Simulation summary

OH-terminated amorphous HfO2 (6.7 OH nm⁻²), reaction O-H* + HfCp(NMe2)3 → O-Hf(C5H5)(NMe2)2* + HNMe2 (HfCp(NMe2)3 = (cyclopentadienyl)tris(dimethylamido)hafnium) at a full inhibitor layer of acetic acid (bound by AcOH + OH* → C2H3O2* + H2O; 6.7 per nm²), less one molecule per cell,, surface cell area 1.19 nm²
functional: r2SCAN+rVV10
remark: not checked against measurements; a surface atom is drawn up, over an unknown barrier; from a constrained structure, not a true saddle; one patch of a glass that a learned potential made; the inhibitors move aside, over an unknown barrier; the top may be a constrained point on the way into the layer
ΔE‡ relative to the separated reactants: 1.23 eV
inhibitor-induced shift in transition-state energy (inhibited minus uninhibited surface, each at its best site): 2.96 eV